r2SCAN predicts that the (312) twin boundary in C11b WSi2 has a site-to-nucleus distance of the largest interstitial site of 2.21 Å.